| compound | symmetry | method | result |
|---|---|---|---|
| zinc hexafluorogermanate | R-3, no. 148 | DFT-r2SCAN | electronic contribution to the dielectric constant from r2SCAN 2.16 |
| La2MnGaO6 | P21/c, no. 14 | r2SCAN+U | highest magnetic moment on any atom 3.34 Bohr magnetons; saturation magnetisation μ_0M_s 0.39 T; lowest energy among non-FM spin configurations, referenced to FM 4.8 meV per magnetic atom |